thortveitite (scandium disilicate) [No. 12], point defect Ti_Si, 1 in every 8 substituted; mBEEF (remark: doubtful: it includes the strain energy of another functional's geometry); substitution energy -0.4 eV
orthorhombic Al1 Pd1 Pt2 Ti3 Zn2 [No. 38], (010)-oriented surface, 19.3 Å thick layer; LDA; vacuum work function 4.1 eV